Computed values

GGA-PBE gives TiBeB (Cmcm) a V/N of 10.4 A^3/atom.

r2SCAN+U predicts that rhombohedral FeTiReO$_{7}$ (R3, #146) has a V/N of 18.6 A^3/atom.